Calculated properties

low cristobalite (silicon(IV) oxide), antimony on the silicon site, 25% Sb substitution; PBE+D3; net spin moment of the cell: 1 μB; largest spin moment on one atom: 0.179 μB
monoclinic Cd5STe4 [Cm], bismuth on the tellurium site (site 1 of 4), 1 of 12 replaced; PBE+D3 (remark: doubtful: the moment doesn't fit the electron count, so bands are partly filled on this k-mesh); net spin moment of the cell: 0.555 μB; largest spin moment on one atom: 0.096 μB
LiScCoH5 [P4/nmm], neutral Co-on-Li antisite, 32-atom cell; DFT (PBE); net spin moment of the cell: 2.001 μB
rhombohedral InAlN2 [R3m], carbon on the nitrogen site (next to 1 Al and 3 In), 1 of 14 replaced; r2SCAN meta-GGA; net spin moment of the cell: 0.997 μB; largest spin moment on one atom: 0.250 μB
WSeTe, neutral tungsten-on-selenium antisite defect in a sheet, 36-atom supercell; r2SCAN meta-GGA; net spin moment of the cell: 2 μB; largest spin moment on one atom: 1.093 μB
tetragonal SrCaTi2O6 [I-42m], sodium on the calcium site, 1 of 4 replaced; DFT (PBEsol) (remark: doubtful); net spin moment of the cell: 0.162 μB; largest spin moment on one atom: 0.011 μB
orthorhombic Rb2MnS2 [Ibam], gold on the manganese site, 1 of 6 replaced; r2SCAN+rVV10 (remark: not the ground state); net spin moment of the cell: 24 μB; largest spin moment on one atom: 4.151 μB
TlPF6 [R-3m], Pb substituting for Tl, 1 in 4; DFT (PBEsol); net spin moment of the cell: 1 μB; largest spin moment on one atom: 0.371 μB
carbon, boron substitutional in a sheet, 3.12% B substitution; DFT (PBE) (remark: doubtful: the moment doesn't fit the electron count, so bands are partly filled on this k-mesh); net spin moment of the cell: 0.556 μB; largest spin moment on one atom: 0.018 μB
tetragonal AlBN2 [P-4m2], neutral missing aluminum atom, -1.2% biaxial strain in the (001) plane, 64-atom supercell; DFT-LDA; net spin moment of the cell: 1 μB; largest spin moment on one atom: 0.138 μB
Sb4SSe2Te3, bismuth on the selenium site (6-fold site) in a sheet, 1 of 4 replaced; r2SCAN meta-GGA (remark: doubtful); net spin moment of the cell: 1 μB; largest spin moment on one atom: 0.154 μB
GaAlTe2, silicon on the gallium site in a sheet, in-plane biaxial strain ε = -0.8%, substitution fraction 1/9; DFT (PBEsol) (remark: doubtful); net spin moment of the cell: 0.999 μB
tetragonal PbSi2N4 [I-42d], aluminum on the lead site, 1 of 4 replaced; mBJ (remark: doubtful); net spin moment of the cell: 1 μB
zirconium chloronitride, selenium on the chlorine site in a sheet, 1 of 8 replaced; DFT (PBEsol) (remark: doubtful: the moment doesn't fit the electron count, so bands are partly filled on this k-mesh); net spin moment of the cell: 0.778 μB; largest spin moment on one atom: 0.456 μB
tetragonal GeSi5N8 [I-4], neutral interstitial nitrogen, 28-atom supercell; r2SCAN+D3(BJ)-ATM; net spin moment of the cell: 1 μB; largest spin moment on one atom: 0.205 μB
hexagonal WMoSe4 [P-6m2], neutral selenium-on-molybdenum antisite defect, 24-atom supercell; DFT (PBEsol) (remark: doubtful: the moment doesn't fit the electron count, so bands are partly filled on this k-mesh); net spin moment of the cell: 0.616 μB; largest spin moment on one atom: 0.179 μB